{"compound": "Mo3V2Zr", "space_group": "#10", "method": "r²SCAN", "density of electronic states g(E) within roughly 0.4 eV on either side of the Fermi level [states/eV per atom]": 0.989, "Γ-point frequency of the computational cell's topmost phonon branch [1/cm]": 272.3}
{"compound": "Ti2Pd", "space_group": "Fmmm", "method": "PBEsol", "density of electronic states g(E) within roughly 0.4 eV on either side of the Fermi level [states/eV per atom]": 0.767, "Γ-point frequency of the computational cell's topmost phonon branch [1/cm]": 319.8}
{"compound": "Mg2Y6GaSi3", "space_group": "I4mm", "method": "PBEsol", "density of electronic states g(E) within roughly 0.4 eV on either side of the Fermi level [states/eV per atom]": 0.794, "Γ-point frequency of the computational cell's topmost phonon branch [1/cm]": 237.7}
{"compound": "GeHfSe8Si2", "space_group": "#35", "method": "LDA", "density of electronic states g(E) within roughly 0.4 eV on either side of the Fermi level [states/eV per atom]": 0.466}
{"compound": "GeSn4", "space_group": "#87", "method": "HSE06", "remark": "doubtful: a reported test of magnetic order or of stability may not show what is said of it", "density of electronic states g(E) within roughly 0.4 eV on either side of the Fermi level [states/eV per atom]": 0.506, "Γ-point frequency of the computational cell's topmost phonon branch [1/cm]": 114.1}
{"compound": "MoTe3S8", "space_group": "R-3m", "method": "vdW-DF-cx", "density of electronic states g(E) within roughly 0.4 eV on either side of the Fermi level [states/eV per atom]": 0.394, "max. atomic spin moment m_s [μB]": 0.000}
{"compound": "BiTi2V", "space_group": "#123", "method": "r2SCAN+SOC", "density of electronic states g(E) within roughly 0.4 eV on either side of the Fermi level [states/eV per atom]": 0.877}
{"compound": "BaCa3Sn8", "space_group": "#155", "method": "r2SCAN+rVV10+SOC", "density of electronic states g(E) within roughly 0.4 eV on either side of the Fermi level [states/eV per atom]": 0.229}
{"compound": "O3-NaO2Ti", "method": "LDA", "density of electronic states g(E) within roughly 0.4 eV on either side of the Fermi level [states/eV per atom]": 0.499}
{"compound": "AlNi4Sc", "space_group": "#65", "method": "PBEsol", "density of electronic states g(E) within roughly 0.4 eV on either side of the Fermi level [states/eV per atom]": 0.687}
{"compound": "C2Y", "space_group": "#65", "method": "r²SCAN", "remark": "doubtful: the cells may differ in a second way, such as a distortion that only some of them made, so their differences needn't come from the stated change", "density of electronic states g(E) within roughly 0.4 eV on either side of the Fermi level [states/eV per atom]": 0.298, "Γ-point frequency of the computational cell's topmost phonon branch [1/cm]": 968.1}
{"compound": "Pt3Au6ZnHg2", "space_group": "Cmm2", "system": "+2% biaxial strain in the (100) plane", "method": "rev-vdW-DF2", "density of electronic states g(E) within roughly 0.4 eV on either side of the Fermi level [states/eV per atom]": 0.331}
{"compound": "La2ZnCd3", "space_group": "P-6m2", "method": "rSCAN", "density of electronic states g(E) within roughly 0.4 eV on either side of the Fermi level [states/eV per atom]": 0.763}
{"compound": "AgBa2Ca6Zn3", "space_group": "#107", "method": "MS-B86bl", "density of electronic states g(E) within roughly 0.4 eV on either side of the Fermi level [states/eV per atom]": 0.843}
{"compound": "HfIn3Li2", "space_group": "#123", "method": "HSE06", "density of electronic states g(E) within roughly 0.4 eV on either side of the Fermi level [states/eV per atom]": 0.317}
{"compound": "NiSe4W", "space_group": "#13", "method": "r²SCAN", "density of electronic states g(E) within roughly 0.4 eV on either side of the Fermi level [states/eV per atom]": 0.625}